First-principles data

monoclinic Al₇BN₈ in No. 8, aluminum-site platinum (Pt_Al), atomically ordered alloy, substitution at the 4b Wyckoff site, 4 neighbouring N atoms, average site–N distance 1.90 Å / DFT (r2SCAN) (remark: the spin is unsure) / Pt site-projected magnetic moment inside the PAW augmentation sphere, defect charge +2: 0.12 Bohr magnetons / Pt site-projected magnetic moment inside the PAW augmentation sphere, defect charge 0: 0.43 Bohr magnetons / Pt site-projected magnetic moment inside the PAW augmentation sphere, defect charge -2: 0.41 Bohr magnetons